First-principles data

[HSE06] A-lanthanum sesquioxide, N substituting for O next to N substituting for O, charge state +1, total spin 1/2, on two O sites coordinated by 6 and 4 La atoms at average distances of 2.73 and 2.39 Å respectively, approximate point group Cs (remark: this charge is never the stable one): net spin on all the La atoms = 0.09 electrons, net spin on all the N atoms = 0.86 electrons, net spin on all the O atoms = 0.06 electrons
[DD-PBE0 on HSE06 geometries] m-zirconium(IV) oxide, Ti substituting for Zr next to La substituting for Zr, defect charge 0, electron spin 1/2, point symmetry ~C1 (remark: a lower, rearranged state exists): net spin on all the La atoms = 0.01 electrons, net spin on all the O atoms = 1.03 electrons, net spin on all the Ti atoms = -0.01 electrons, net spin on all the Zr atoms = -0.03 electrons